[r2SCAN meta-GGA] AlIr [Pm-3m], V substituting for Al at the (110) antiphase boundary, displacement vector 1/2[1-11], after lateral displacement from the ideal structure: m_V away from the fault (bulk-like site) = 1.77 μ_B
[r²SCAN (VASP)] Ge [Fd-3m], Ge-site V at the (111) ESF, charge state +1 (remark: the charge may not stay on the guest): local magnetic moment on V in the site adjacent to the fault plane = 2.10 μ_B, m_V away from the fault (bulk-like site) = 2.11 μ_B